Calculated properties

Q: What does DFT-PBEsol give for a (112) slab of tetragonal Zr2Rh2GeTe (P-4m2)?
A: The surface energy is 1.75 J/m².

Q: What does r2SCAN+U give for LaTiAsO6 (P6322)?
A: The mean linear thermal expansion at 300 K in the full quasi-harmonic approximation by r2SCAN+U is 4.5 10⁻⁶/K, the share of the positive part of the expansion at 300 K that modes with a negative Grüneisen parameter cancel, by r2SCAN+U is 6 % and the ratio of the lattice thermal conductivity to the linear expansion at 300 K in r2SCAN+U is 1.76 MW/m.

Q: What does DFT-PBEsol give for a (20-21) slab of hexagonal ZrTiInC (P63mc)?
A: The surface energy is 1.97 J/m².

Task: estimate the r2SCAN+U with the gap of HSE06, with independent particles result for Rh2WO6 (P42/mnm).
Answer: film's extinction coefficient k at 365 nm 1.77 and film's refractive index n at 365 nm 3.41